First-principles data

1. alpha-NiS in No. 194, -0.75% strain applied along the [1-100] axis: DFT (PBE) mean transverse strain 0.313 %
2. Ga2NP in No. 156, -1.5% strain applied along the [11-20] axis: DFT (PBE) mean transverse strain 0.352 %
3. TaNbCN in No. 123, +4.5% strain applied along the [001] axis: r2SCAN meta-GGA mean transverse strain -0.712 %
4. Mn2CoPd in No. 123, -2% strain applied along the [001] axis: DFT (PBEsol) mean transverse strain 0.753 %
5. RhCo3 in No. 187, +2.4% strain applied along the [0001] axis: DFT (PBEsol) mean transverse strain -0.505 %
6. MgSnCSe in R3m, -1.6% uniaxial strain along [11-20]: DFT (PBEsol) mean transverse strain 0.475 %
7. ordered Sn0.5Ge0.25Si0.25 in No. 160, +2.4% strain applied along the [11-20] axis: DFT (PBE) mean transverse strain -0.688 %
8. GeSi2 in P3m1, +1% uniaxial strain along [0001]: DFT (PBEsol) mean transverse strain -0.165 %
9. ordered Cd0.5Hg0.5Se in No. 156, -1.2% strain applied along the [1-100] axis: DFT (PBE) mean transverse strain 0.428 %
10. Sr2TiRuO6 in No. 87, -1.5% strain applied along the [001] axis: DFT (PBEsol) mean transverse strain 0.438 %
11. paraelectric LiTaO3, +1% strain applied along the [0001] axis: DFT (PBEsol) mean transverse strain -0.288 %
12. 2H-Si0.5Ge0.5, -0.75% strain applied along the [1-100] axis: DFT (PBEsol) mean transverse strain 0.139 %
13. PtNi3Al4 in No. 123, -3% strain applied along the [110] axis: DFT (PBEsol) mean transverse strain 1.180 %
14. CoNiTi2O6 in No. 146, +1.2% strain applied along the [0001] axis: r2SCAN meta-GGA (remark: not the ground state) mean transverse strain -0.282 %
15. ZrGeTe in No. 129, -2.4% strain applied along the [001] axis: PBE+D3(BJ) mean transverse strain 0.544 %
16. Sn4Ge9Si3 in P3m1, +3% uniaxial strain along [0001]: DFT (PBEsol) mean transverse strain -0.528 %